Calculated properties

According to HISS, F on O's site next to interstitial H in monoclinic HfO2 (P21/c) (on the O site with 3 Hf neighbours at a mean 2.08 Å, net spin 0 μB at charge 0 and 1 μB at charge -1) (remark: one charge is never the lowest (negative U); such values missed their lab check) has a vertical optical transition energy for electron ionization at q = -1 of 1.30 eV.